Calculated properties

r2SCAN+rVV10 predicts that CuCdAlTe3 (Cm) has a mean electron effective mass of 0.14 electron masses.